the reaction Sc(Me-amd)3(g) + 3 AlH3(N(CH3)3)(g) → Al3Sc(s) + 3 N(CH3)3(g) + 3 CH3CHNCH3(g) + 3 HCN(g) + 6 H2(g) (Me-amd: N,N'-dimethylacetamidinate) was studied in ωB97M-V with measured sublimation enthalpies and rev-vdW-DF2's formation energy of the solid (remark: this method missed its lab check), where its 298 K reaction enthalpy equals 7.66 eV.
the reaction Ru(PhEt)(chd)(g) + 5 CH3CH(CH3)OH(g) → Ru(s) + 5 CH3C(CH3)O(g) + 7 C2H4(g) (PhEt: ethylbenzene, chd: 1,3-cyclohexadiene) was studied in ωB97M-V with measured sublimation enthalpies (remark: this method missed its lab check), where its 298 K reaction enthalpy equals 4.30 eV.
the reaction 3 RhCp(CO)2(g) + 2 Si2H6(g) → Rh3Si4(s) + 3 CpH(g) + 6 CO(g) + 9/2 H2(g) was studied in CCSD(T) with measured sublimation enthalpies and rev-vdW-DF2's formation energy of the solid, where its 298 K reaction enthalpy equals -4.14 eV.
Within CCSD(T) with measured sublimation enthalpies and rev-vdW-DF2's formation energy of the solid, the reaction Ni(acac)2(g) + 5 AlH3(N(CH3)3)(g) → NiAl3(s) + 2 AlH2(acac)(g) + 5 N(CH3)3(g) + 11/2 H2(g) (acac: acetylacetonate) is found to have a 298 K reaction enthalpy of -3.76 eV.